First-principles data

Within PBEsol on r2SCAN geometries, amorphous Ni₆₀Nb₄₀ with one Nb atom replaced by Zr (sample mean, one value per site) (remark: not checked against measurements; a learned potential made the glass; only 2 sites gave a value) is found to have an energy of substitution with Zr and Nb chemical potentials taken from the bulk elements of -0.43 eV.
Within RPBE on rescaled rev-vdW-DF2 geometries, substitutional H at the Al site 2.7 Å below the Al-terminated γ-TiAl(110) surface (indices of the four-atom cell, H sits at the side of the vacancy, whose formation is included) (remark: the same calculation in rev-vdW-DF2 missed its lab check on pure metals) is found to have an E_sub(H_Al), references ½ H₂ gas and solid Al of 2.19 eV and an E_seg (vs. equivalent site 5.5 Å deep, negative when this site is preferred) of 0.08 eV.
Within r²SCAN, amorphous Ni₅₀Ta₅₀ with one Ni atom replaced by Sn (sample mean, one value per site) (remark: not checked against measurements; a learned potential made the glass; only 2 sites gave a value) is found to have an energy of substitution with Sn and Ni chemical potentials taken from the bulk elements of 1.02 eV.
Ir in place of one Al atom 4.4 Å below the Al/Ir-terminated IrAl(110) surface was studied in RPBE on rescaled rev-vdW-DF2 geometries (remark: the same calculation in rev-vdW-DF2 missed its lab check on pure metals), where its energy to replace one aluminum atom with iridium using the elemental solids as reservoirs equals 3.88 eV.
Within BEEF-vdW on rescaled rev-vdW-DF2 geometries, S incorporated at one Ru lattice site in the surface plane of RuAl(110) with mixed Al–Ru termination (S moves off-site on relaxation) (remark: the same calculation in rev-vdW-DF2 missed its lab check on pure metals; metastable, as the impurity lies lower away from the site) is found to have a substitution energy of S for Ru (S referenced to gas-phase H₂S minus H₂, Ru to solid Ru) of -0.87 eV and an E_seg (vs. equivalent site 4.2 Å deep, negative when this site is preferred) of -2.48 eV.
amorphous Ta₄N with one Ta atom replaced by Sn (sample mean, one value per site) was studied in r²SCAN (remark: not checked against measurements; a learned potential made the glass), where its energy of substitution with Sn and Ta chemical potentials taken from the bulk elements equals 1.35 eV.
Within RPBE on rescaled rev-vdW-DF2 geometries, Zr-substituted Mo₃Si(110) (Si-terminated, one Si → Zr, site depth 3.2 Å) (remark: the same calculation in rev-vdW-DF2 missed its lab check on pure metals) is found to have an energy to replace one silicon atom with zirconium using the elemental solids as reservoirs of 2.22 eV.
Within PBEsol on r2SCAN geometries, amorphous Ir₄₅Ta₅₅ with one Ta atom replaced by Nb (sample mean, one value per site) (remark: not checked against measurements; a learned potential made the glass; only 2 sites gave a value) is found to have an energy of substitution with Nb and Ta chemical potentials taken from the bulk elements of 0.11 eV.